DFT results

compound & space group & system & measured & method & remark & result \\
\hline
ZnAs$_2$F$_{12}$ & No. 2 & O incorporated on the F sublattice (OF) (site 6 of 6), 1 in 36 & - & SevenNet-l3i5+D3(BJ) (machine-learned potential) & - & energy of substitution 3.43 eV \\
Sr$_2$MgAg$_4$Ga$_3$ & No. 115 & neutral Mg on the Ga site (MgGa) (5-fold site), 30-atom cell, from the pure elements & - & r²SCAN & - & formation energy 0.54 eV \\
Ba$_3$NiO$_4$ & No. 167 & As incorporated on the O sublattice (AsO) (next to 1 Ni), 1 in 16 & - & PBEsol & - & total spin magnetic moment of the cell 7 μ_B; highest spin magnetic moment among all atomic sites 1.247 μ_B \\
PdCuZnAl(110) surface & No. 99 & 8.6 Å film & - & r2SCAN+D3(BJ) & - & density of states N(E) averaged over approximately E$_F$ ± 0.2 eV 0.315 states/eV per atom \\
La2FeCoCGe2 & Cm & (010) surface, 6.0 Å film & - & HSE06 & - & workfunction 3.51 eV \\
Mg$_2$YIn$_3$(100) surface & No. 65 & 6.8 Å film & - & MS0 & doubtful: it includes the strain energy of another functional's geometry & surface energy σ 0.89 J m-2 \\
TiPdNiAu(100) surface & No. 119 & 7.7 Å film & - & r²SCAN & - & workfunction 4.49 eV \\
Nb3WNi4Ge4 & Pm & - & - & r2SCAN-L & - & computed band gap E$_g$ 0.00 eV \\
SrPtZn & No. 187 & Ni incorporated on the Zn sublattice (NiZn), 1 in 8 & - & r²SCAN & - & a-axis length 4.320 angstrom; cell parameter along the c axis 4.343 angstrom; avg. dopant–NN distance (3 neighbors) 2.453 angstrom; change in average atomic volume -1.085 % \\
Co$_2$ZnSi(110) surface & No. 225 & 5.9 Å film & - & r²SCAN & - & mean nearest-neighbor separation 2.369 angstrom; vertical distance between the film's topmost and bottommost nuclei 4.650 angstrom; minimum nearest-neighbour distance 2.325 angstrom \\
cobalt diselenide & No. 164 & - & CoSe2 (Pa-3): formation enthalpy = -105.5 kJ/mol (298.15 K, selected mean of calorimetric and electrochemical cell values) & HSE06 & doubtful: it includes the strain energy of another functional's geometry & heat of formation -0.26 eV per atom \\
Mg$_2$MnI$_4$Br$_2$ & No. 12 & - & - & r2SCAN+rVV10 & doubtful & orientationally averaged effective hole mass (harmonic average) 0.935 m₀ \\